According to HSE06 on r²SCAN geometries, B on Si's site at the perfect screw dislocation in Si (Fd-3m) (Burgers vector 1/2⟨110⟩, line along ⟨110⟩, core structure: glide set, reconstructed with a double period, one defect per 15.4 Å of line) (remark: the same calculation in r2SCAN missed its lab check) has a binding energy to the dislocation (positive if they attract, charge -1) of 0.07 eV.
At the r2SCAN meta-GGA level, substitutional B on the C site at the Si core of the basal 90° Shockley partial dislocation in SiC (#186) (4H polytype, Burgers vector 1/3⟨1-100⟩, line along ⟨11-20⟩, glide plane (0001), core structure: glide set, with the single-period reconstruction, one defect per 12.3 Å of line) (remark: this method missed its lab check in Si) shows a binding energy to the dislocation (positive if they attract, Fermi level 0.51 eV above the valence band) of 2.28 eV and a binding energy to the dislocation (positive if they attract, Fermi level 2.07 eV above the valence band) of 0.94 eV.